Crystal; Symmetry; Case; Functional; Remark; Result; experimental value
Zr2Ti2CrN5; Immm; (010)-oriented surface, 8.7 Å slab; PBEsol; -; "average distance from each atom to its closest neighbor 2.091 Å; distance between the top and bottom atomic planes of the slab 6.981 Å; separation of the closest pair of atoms 1.993 Å"; -
Mg2CdZnO4; P3m1; -; PBEsol; doubtful; "mean clamped-ion dielectric constant 4.268; zero-frequency electronic refractive index (directional average) 2.066"; -
GaB2As3; Imm2; (100)-oriented surface, 7.2 Å slab; GLLB-SC; -; calculated min. direct gap 0.943 eV; -
GaAl2As3; P3m1; neutral As-site vacancy (VAs) (next to 3 Al and 1 Ga), in-plane biaxial strain of +1%, (0001) orientation (pseudocubic {111}), 54-atom simulation cell, elemental phases as reference; PET-OMat-S+D3(BJ) (machine-learned potential); -; E_form 3.66 eV; -
ordered Cd0.5Hg0.5Te; R3m; neutral Cd-site vacancy (VCd), 28-atom supercell; PBE; -; "net spin magnetic moment per cell 0.047 μ_B; highest spin magnetic moment among all atomic sites 0.004 μ_B"; -
BaCaTi2O6; P4/mmm; -; SevenNet-0+D3(BJ) (machine-learned potential); -; mean atomic volume 12.2 Å^3/atom; -
InN; F-43m; (110) surface, 8.9 Å film; PBE; -; ionization potential 5.19 eV; -
PbSbAsO6; P312; (11-20)-oriented surface, 10.4 Å slab; vdW-DF; -; ionization potential 7.25 eV; -
HfZrCN; R3m; (11-20)-oriented surface, 9.8 Å slab; PBEsol; -; density of electronic states g(E) within roughly 0.2 eV on either side of the Fermi level 0.381 states/eV per atom; -
anti-PbCl2-type Cs2Se; -; (001)-oriented surface, 5.3 Å slab; r2SCAN; -; γ_surf 0.14 J/m^2; -
Mg3H2Cl4; I4/mmm; neutral Mg-site vacancy (VMg) (4-fold site), 36 atoms per supercell, pure elements as reference; WC; doubtful: it includes the strain energy of another functional's geometry; E_form 6.25 eV; -
Sn4SeS3; Pm-3m; -; PBEsol; -; maximum zone-centre vibrational frequency of the computational cell 107.4 1/cm; -
KRb3Na4Te4; P-43m; -; PBE+D3(BJ); doubtful; hole conductivity effective mass (directional harmonic mean) 7.850 m₀; -
MgIn2Sb; Cm; (010) surface, 6.2 Å film; PBEsol; -; γ_surf 0.48 J/m^2; -
ZnSe; -; (11-20) film, about 8 Å thick; PBE; -; conduction band minimum below the vacuum level 3.79 eV; -
W2MoSi6; C222; (001) surface, 19.9 Å film; LDA; -; work function 4.38 eV; -
beta-Si3N4; P63/m; Sb substituting for Si, 1 in 12; PBEsol; doubtful; ΔE_sub 6.86 eV; -
cuprite-type Ag2O; Pn-3m; -; r²SCANh; -; "calculated largest Eg near the Fermi energy 1.119 eV; calculated highest occupied to lowest unoccupied eigenvalue gap 1.119 eV"; band gap 1.2 eV (approximate value)
Hf3TiN4; R-3m; S substituting for N (next to 6 Hf), 1 in 16; SCAN; -; density of electronic states g(E) within roughly 0.4 eV on either side of the Fermi level 0.322 states/eV per atom; -
ordered Hf0.5Ti0.5W2; F-43m; neutral Ti-site vacancy (VTi), 24-atom supercell; PBE; -; density of electronic states g(E) within roughly 0.4 eV on either side of the Fermi level 0.742 states/eV per atom; -
SrCuP; P6_3/mmc; (11-20)-oriented surface, 4.1 Å slab; r2SCAN; -; conduction band minimum below the vacuum level 2.28 eV; -
KSbSe2; P2/c; -; HSE06@PBE; -; calculated min. direct gap 1.888 eV; -
Ti2GeSiO8; C2; -; LDA; -; E_form -2.87 eV/atom; -
BiBr3; C2/m; nanosheet, 2 monolayers; r²SCAN+D3(BJ); -; "average distance from each atom to its closest neighbor 2.877 Å; z_max − z_min of the atomic positions 9.807 Å; average interlayer spacing 6.465 Å"; -